Crystal  Space group  Case  observed  Functional  Remark  Result
As2 Ge1 Hf6  P31m  substitutional Nb on the Hf site (12-fold site), 1 out of 18  -  HSE12s  -  density of states within about 0.4 eV of the Fermi energy 0.406 states/eV per atom
Cd1 Hg2 Te3  Pm  substitutional Ga on the Hg site (site 3 of 4), 1 out of 8  -  PBEsol  -  substitution energy E_sub 0.2 eV
Pd1 Pt1 Sn4  P4/mmm  neutral interstitial Pd, 24-atom host supercell, chemical potentials taken from the elemental phases  -  LAK  doubtful: it includes the strain energy of another functional's geometry  defect formation energy 1.0 eV
In1 Sb1 Sn1  R3m  substitutional Cd on the In site (site 1 of 2), 1 out of 8  -  rev-vdW-DF2  doubtful: it includes the strain energy of another functional's geometry  substitution energy E_sub 0.0 eV
(100) Co1 Ge2 Ru1 Sr1 surface  I-4m2  d_slab = 4.1 Å  -  HSE06  -  density of states within about 0.2 eV of the Fermi energy 0.342 states/eV per atom; spin polarization near the Fermi level 26.08 %; maximum site-projected spin moment 1.941 Bohr magnetons
Ga3Al5As8  Cm  neutral Al vacancy (site 2 of 4), 32-atom cell, from the pure elements  -  PBEsol  doubtful  defect formation energy 3.8 eV
Ir8 Mo1  I4/mmm  -  -  vdW-DF  -  density of states within about 0.2 eV of the Fermi energy 0.791 states/eV per atom
Ga2Ge2O7  C2/m  Al substituting for Ge, 1 in 6  -  PBEsol  doubtful: the cell isn't fully relaxed  total spin magnetic moment of the cell 1 Bohr magnetons; maximum site-projected spin moment 0.371 Bohr magnetons
M-GdTaO4  -  substitutional Pt on the Ta site, 1 out of 4  -  HSE06  doubtful: it includes the strain energy of another functional's geometry  substitution energy E_sub 11.0 eV
LaPdZn2Si  Imm2  (010) surface, 8.6 Å film  -  rev-vdW-DF2  doubtful  density of states within about 0.2 eV of the Fermi energy 0.547 states/eV per atom
IrP2  P21/c  -  -  PBEsol  -  average volume per atom 15 Å³ per atom
Al1 Ca2 Ni4 Si3  P-4m2  neutral H interstitial defect, simulation box of 30 atoms  -  r2SCAN  -  density of states within about 0.4 eV of the Fermi energy 0.556 states/eV per atom
(11-20) Ga1 Rh1 Sr2 surface  R3m  d_slab = 8.6 Å  -  r2SCAN+D3(BJ)  doubtful  density of states within about 0.2 eV of the Fermi energy 0.593 states/eV per atom
(110) ordered Mg0.5Zn0.5S surface  I-42d  d_slab = 3.9 Å  -  HISS  -  calculated minimum direct energy gap 4.660 eV
LiSr4Bi3O12  Im-3m  -  -  r2SCAN  -  average volume per atom 15 Å³ per atom
Cu8 Ni3 Pt5  C2/m  substitutional Au on the Pt site (site 1 of 3), 1 out of 15  -  HSE06  -  substitution energy E_sub 0.6 eV
La3As2S  P-3m1  -  -  PBEsol  -  average volume per atom 27 Å³ per atom
Ag10 Cu5 Fe1  I4mm  two widely spaced dopants  -  rMS-RPBEl  -  density of states within about 0.4 eV of the Fermi energy 0.381 states/eV per atom; spin polarization near the Fermi level -24.82 %; total spin magnetic moment of the cell 6.337 Bohr magnetons; maximum site-projected spin moment 3.069 Bohr magnetons
(010) Li1 Rb2 S4 V1 surface  Fddd  d_slab = 13.0 Å  -  PBEsol  -  surface formation energy 0.2 J/m2
(110) Fe1 Pt1 Sb2 Ti2 surface  I-42d  d_slab = 6.4 Å  -  HSE06  -  ionisation energy 4.7 eV
B1 W1  P21/m  -  B1 W1 (β, orthorhombic Bf CrB-type, Cmcm): band gap = 0 eV (metallic, no gap)  MS-PBEl  -  calculated VBM–CBM gap 0.0 eV
B1 Fe6 Ge1 Si1  P-6  -  -  PBEsol+SOC  -  total magnetic moment per atom 1.4 Bohr magnetons per atom
Au2 Ba1 O2  Fddd  substitutional La on the Ba site, 1 out of 6  -  r2SCAN  -  substitution energy E_sub 0.3 eV
PtSSe  P-3m1  sheet, 2 layers  -  r2SCAN+rVV10  -  ionisation energy 6.3 eV